Within r2SCAN+rVV10, the ligand transfer F* + CCl4 → Cl* + CFCl3, which hands Cl to a top Al atom (originally bonded to 6 F) on six-coordinate site of α-AlF3(01-12) (surface unit cell of 1.92 nm²) is found to have a new chlorine–aluminum bond length in the product of 2.14 Å.